## SnSiO4 (Cmmm), N substituting for O (next to 1 Si), under +0.8% of biaxial strain in the (001) plane ({001} on the underlying tetragonal axes), 1 in 16
r²SCAN results
net spin moment of the cell: 1 μB
largest spin moment on one atom: 0.580 μB

## NbTaLi2O6 (R3), point defect Hf_Ta, sublattice concentration 1/4
r²SCAN results
net spin moment of the cell: 1 μB
largest spin moment on one atom: 0.155 μB

## Al4P3As (R3m), Ge substituting for P (site 2 of 3), 1 in 12
mBJ results
remark: doubtful: the moment doesn't fit the electron count, so bands are partly filled on this k-mesh
net spin moment of the cell: 0.778 μB
largest spin moment on one atom: 0.228 μB

## spinel ZnGa2O4 (Fd-3m), neutral Ga vacancy, 28-atom cell
LDA results
net spin moment of the cell: 3 μB
largest spin moment on one atom: 0.425 μB

## Al2SeS, point defect Bi_S in a sheet, sublattice concentration 1/8
LDA results
net spin moment of the cell: 1 μB
largest spin moment on one atom: 0.519 μB

## GeSi5N8 (I-4), point defect Va_N[0] (next to 1 Ge and 2 Si), 28 atoms/cell
GGA-PBEsol results
net spin moment of the cell: 0.999 μB
largest spin moment on one atom: 0.156 μB

## Al3In2Sb2As3 (Cm), point defect Si_Sb (next to 1 Al and 3 In), sublattice concentration 1/6
GGA-PBEsol results
remark: doubtful: the moment doesn't fit the electron count, so bands are partly filled on this k-mesh
net spin moment of the cell: 0.555 μB
largest spin moment on one atom: 0.051 μB

## W3MoTe8 (P-6m2), As substituting for Te (site 1 of 4), 12.5% As
r2SCAN+rVV10 results
remark: doubtful: the cells may differ in a second way, such as a distortion that only some of them made, so their differences needn't come from the stated change
net spin moment of the cell: 0.406 μB
largest spin moment on one atom: 0.162 μB

## Ti2La2O7 pyrochlore, point defect Ce_La, sublattice concentration 1/8
r²SCAN results
net spin moment of the cell: 1 μB
largest spin moment on one atom: 0.862 μB

## otavite (CdCO3), point defect B_C, with 12.5% boron
GGA-PBEsol results
remark: doubtful: the moment doesn't fit the electron count, so bands are partly filled on this k-mesh
net spin moment of the cell: 0.853 μB
largest spin moment on one atom: 0.101 μB

## Pb3S2Se (P-1), point defect Se_Pb[0] (next to 5 S and 1 Se), 36 atoms/cell
PW91 results
remark: doubtful: the moment doesn't fit the electron count, so bands are partly filled on this k-mesh
net spin moment of the cell: 0.689 μB
largest spin moment on one atom: 0.205 μB

## epsilon-InSe (P-6m2), point defect Se_In[0] (site 2 of 2), 32-atom supercell at +2% (0001) epitaxial strain
PBE+D3(BJ) results
remark: doubtful: the moment doesn't fit the electron count, so bands are partly filled on this k-mesh
net spin moment of the cell: 0.652 μB
largest spin moment on one atom: 0.162 μB

## beta-Ge3N4, point defect Va_Ge[0], 28 atoms/cell
LDA results
net spin moment of the cell: 4 μB
largest spin moment on one atom: 0.817 μB

## beta-Sn3N4 (P63/m), neutral Sn vacancy, 28-atom cell
LAK results
net spin moment of the cell: 4 μB
largest spin moment on one atom: 0.759 μB

## Mg2GeSiN4 (Pc), point defect C_N (site 3 of 4), sublattice concentration 1/16
GGA-PBE results
net spin moment of the cell: 0.998 μB
largest spin moment on one atom: 0.338 μB

## α-PbO2 (Pbcn), point defect Va_Pb[0], 24 atoms/cell
GGA-PBEsol results
net spin moment of the cell: 4.031 μB
largest spin moment on one atom: 0.599 μB

## SnGeSSe3, point defect Al_Ge in a sheet, with 25% aluminum
r²SCAN results
remark: doubtful
net spin moment of the cell: 0.327 μB
largest spin moment on one atom: 0.031 μB

## AlInN2 (P3m1), point defect N_i[0], 36 atoms/cell
GGA-PBEsol results
net spin moment of the cell: 1 μB
largest spin moment on one atom: 0.278 μB

## rock-salt NaBr (Fm-3m), Se substituting for Br, 1 in 16
GGA-PBE results
net spin moment of the cell: 1 μB
largest spin moment on one atom: 0.327 μB

## Al4GeO8 (C2/m), point defect Va_Al[0] (4-fold site), 26 atoms/cell
GGA-PBEsol results
net spin moment of the cell: 3 μB
largest spin moment on one atom: 0.538 μB

## Ge3Si3N8 (P-6), point defect Bi_Ge, sublattice concentration 1/6
GGA-PBE results
remark: doubtful
net spin moment of the cell: 0.333 μB
largest spin moment on one atom: 0.048 μB

## SiC (I-4m2), point defect B_C, biaxial ε_∥ = +0.5% on (001), 6.25% B
GGA-PBE results
remark: doubtful
net spin moment of the cell: 0.327 μB
largest spin moment on one atom: 0.019 μB

## AlGa2In2P5 (Cm), point defect Va_P[0] (site 5 of 5), 30 atoms/cell
LDA results
remark: doubtful
net spin moment of the cell: 0.371 μB
largest spin moment on one atom: 0.028 μB

## GaSe, neutral Se-on-Ga antisite in a sheet, 36-atom cell
GGA-PBE results
net spin moment of the cell: 1 μB
largest spin moment on one atom: 0.178 μB